When hexagonal TaSSe (space group P-6m2) (constrained to the ReSSe lattice) is calculated with r2SCAN+rVV10, the density of electronic states g(E) within roughly 0.2 eV on either side of the Fermi level is 0.912 states/eV per atom.

When orthorhombic Ta2AlGe (space group Immm) (constrained to the Ta2SiGe lattice) is calculated with DFT-PBEsol, the density of electronic states g(E) within roughly 0.2 eV on either side of the Fermi level is 0.445 states/eV per atom and the mean carrier speed at the Fermi energy is 5.897 10⁵ m/s.

We ran BLYP on ZrMoS4 (space group P-6m2) (on the lattice of TiMoS4) (remark: doubtful) and found that its density of electronic states g(E) within roughly 0.2 eV on either side of the Fermi level is 0.151 states/eV per atom.

We ran DFT (r2SCAN) on B2 nickel monoaluminide and found that its density of electronic states g(E) within roughly 0.2 eV on either side of the Fermi level is 0.414 states/eV per atom and its mean carrier speed at the Fermi energy is 7.053 10⁵ m/s.

We ran DFT-PBE on rhombohedral BiRuO3 (space group R3c) (uniaxially strained by +2.4% along [0001]) and found that its density of electronic states g(E) within roughly 0.2 eV on either side of the Fermi level is 0.696 states/eV per atom.

When hexagonal MoVS4 (space group P-6m2) (uniaxially strained by -1% along [1-100]) is calculated with PBE+D3(BJ), the density of electronic states g(E) within roughly 0.2 eV on either side of the Fermi level is 0.315 states/eV per atom, the spin polarisation in the vicinity of the Fermi level is -33.57 %, the largest local spin magnetic moment μ_spin is 0.677 μB, the ΔE vs. the undeformed cell is 1.084 meV atom⁻¹ and the σ_uniaxial (tensile > 0) is -1.961 GPa.

When hexagonal MoP (molybdenum phosphide) (space group P-6m2) is calculated with WC, the density of electronic states g(E) within roughly 0.2 eV on either side of the Fermi level is 0.385 states/eV per atom and the mean carrier speed at the Fermi energy is 6.296 10⁵ m/s.

We ran rSCAN on KWN2F (space group P4/mmm) (on the lattice of RbWN2F) and found that its density of electronic states g(E) within roughly 0.2 eV on either side of the Fermi level is 0.354 states/eV per atom.

When L12 Pt3Ag (space group Pm-3m) is calculated with RPBE, the density of electronic states g(E) within roughly 0.2 eV on either side of the Fermi level is 0.883 states/eV per atom.

When trigonal Cu2CoAl (space group P3m1) (constrained to the Ir2CoAl lattice) is calculated with DFT-PBEsol, the density of electronic states g(E) within roughly 0.2 eV on either side of the Fermi level is 0.773 states/eV per atom, the mean carrier speed at the Fermi energy is 3.100 10⁵ m/s, the spin polarisation in the vicinity of the Fermi level is -44.27 %, the ħω_p (directional average) is 5.052 eV, the Drude ħω_p (ab-plane component) is 4.890 eV and the unscreened plasma frequency along c is 5.362 eV.

When cubic Li2AgAl (space group Fm-3m) (constrained to the Li2AgSn lattice) is calculated with RPBE, the density of electronic states g(E) within roughly 0.2 eV on either side of the Fermi level is 0.359 states/eV per atom and the mean carrier speed at the Fermi energy is 9.685 10⁵ m/s.

When cubic NiMo (space group Pm-3m) (constrained to the NiFe lattice) is calculated with PW91, the density of electronic states g(E) within roughly 0.2 eV on either side of the Fermi level is 1.352 states/eV per atom, the mean carrier speed at the Fermi energy is 3.758 10⁵ m/s and the largest local spin magnetic moment μ_spin is 0.000 μB.

We ran DFT-PBEsol on rhombohedral In2GeGa2Te5 (space group R3m) (under biaxial strain of -1.5% in the (0001) plane) and found that its density of electronic states g(E) within roughly 0.2 eV on either side of the Fermi level is 0.420 states/eV per atom and its average of the two in-plane principal stresses (tension taken as positive) is -0.972 GPa.

When NiSi2 (space group Fm-3m) is calculated with DFT-PBE, the density of electronic states g(E) within roughly 0.2 eV on either side of the Fermi level is 0.304 states/eV per atom, the mean carrier speed at the Fermi energy is 6.913 10⁵ m/s, the Voigt–Reuss–Hill shear modulus is 47.33 GPa, the E_Hill is 128.0 GPa, the single-crystal elastic constant C11 is 179.4 GPa and the single-crystal elastic constant C12 is 126.1 GPa.

We ran DFT-PBEsol on a nanosheet of CoNiO4 and found that its density of electronic states g(E) within roughly 0.2 eV on either side of the Fermi level is 0.431 states/eV per atom, its spin polarisation in the vicinity of the Fermi level is -93.01 % and its largest local spin magnetic moment μ_spin is 0.720 μB.

We ran DFT-PBE on tetragonal IrPd2NiGe2 (space group P-4m2) (uniaxially strained by -1.2% along [100]) and found that its density of electronic states g(E) within roughly 0.2 eV on either side of the Fermi level is 0.416 states/eV per atom, its ΔE vs. the undeformed cell is 0.691 meV atom⁻¹ and its σ_uniaxial (tensile > 0) is -1.055 GPa.

When hexagonal MnFeGe (space group P6_3/mmc) is calculated with DFT (LDA), the density of electronic states g(E) within roughly 0.2 eV on either side of the Fermi level is 0.810 states/eV per atom, the spin polarisation in the vicinity of the Fermi level is 3.80 % and the largest local spin magnetic moment μ_spin is 2.590 μB.

We ran DFT (r2SCAN) on tetragonal Al2Cu (space group P4/mmm) and found that its density of electronic states g(E) within roughly 0.2 eV on either side of the Fermi level is 0.266 states/eV per atom.

We ran DFT-PBEsol on hexagonal CoCu (space group P-6m2) and found that its density of electronic states g(E) within roughly 0.2 eV on either side of the Fermi level is 1.052 states/eV per atom, its mean carrier speed at the Fermi energy is 3.036 10⁵ m/s, its spin polarisation in the vicinity of the Fermi level is -66.78 % and its largest local spin magnetic moment μ_spin is 1.532 μB.

When cubic Ag3Bi (space group Pm-3m) is calculated with DFT (r2SCAN), the density of electronic states g(E) within roughly 0.2 eV on either side of the Fermi level is 0.291 states/eV per atom and the mean carrier speed at the Fermi energy is 11.03 10⁵ m/s.

When trigonal TaCrAlC (space group P-3m1) (external pressure of 5 GPa) is calculated with DFT-PBEsol, the density of electronic states g(E) within roughly 0.2 eV on either side of the Fermi level is 0.440 states/eV per atom.

When tetragonal VO2 (vanadium dioxide) (space group I4_1/amd) is calculated with DFT-PBE, the density of electronic states g(E) within roughly 0.2 eV on either side of the Fermi level is 0.605 states/eV per atom, the spin polarisation in the vicinity of the Fermi level is 98.98 % and the largest local spin magnetic moment μ_spin is 1.205 μB.

We ran DFT (LDA) on hexagonal Fe2Si (diiron silicide) (space group P6_3/mmc) (constrained to the Fe2Ge lattice) and found that its density of electronic states g(E) within roughly 0.2 eV on either side of the Fermi level is 0.984 states/eV per atom, its spin polarisation in the vicinity of the Fermi level is -39.97 % and its largest local spin magnetic moment μ_spin is 2.431 μB.

We ran DFT-PBEsol on orthorhombic V2NbTa2C5 (space group Immm) (uniaxially strained by +2.4% along [010]) and found that its density of electronic states g(E) within roughly 0.2 eV on either side of the Fermi level is 0.470 states/eV per atom.

We ran DFT (r2SCAN) on rock-salt tantalum monocarbide and found that its density of electronic states g(E) within roughly 0.2 eV on either side of the Fermi level is 0.303 states/eV per atom and its mean carrier speed at the Fermi energy is 9.990 10⁵ m/s.

When PbMgSe2 (space group P-6m2) is calculated with DFT (LDA) (remark: doubtful), the density of electronic states g(E) within roughly 0.2 eV on either side of the Fermi level is 0.315 states/eV per atom.

When rhombohedral Li2Cd2NAs (space group R3m) (constrained to the Li2Cd2NP lattice) is calculated with DFT-PBEsol, the density of electronic states g(E) within roughly 0.2 eV on either side of the Fermi level is 0.094 states/eV per atom.

When FeB-type TiSi (space group Pnma) (+1.5% uniaxial strain along [010]) is calculated with DFT-PBE, the density of electronic states g(E) within roughly 0.2 eV on either side of the Fermi level is 0.304 states/eV per atom, the ΔE vs. the undeformed cell is 2.101 meV atom⁻¹ and the σ_uniaxial (tensile > 0) is 3.091 GPa.

We ran revPBE on rhombohedral Zr2Nb2WC5 (space group R-3m) and found that its density of electronic states g(E) within roughly 0.2 eV on either side of the Fermi level is 0.318 states/eV per atom.

When trigonal Nb3CO2 (space group P-3m1) is calculated with DFT (r2SCAN), the density of electronic states g(E) within roughly 0.2 eV on either side of the Fermi level is 0.354 states/eV per atom.

We ran RPBE on tetragonal CuO (copper(II) oxide) (space group P4_2/mmc) (external pressure of 2 GPa) and found that its density of electronic states g(E) within roughly 0.2 eV on either side of the Fermi level is 0.571 states/eV per atom and its mean carrier speed at the Fermi energy is 2.892 10⁵ m/s.

When tetragonal BaNiS2 (space group P4/nmm) is calculated with DFT-PBEsol, the density of electronic states g(E) within roughly 0.2 eV on either side of the Fermi level is 0.490 states/eV per atom.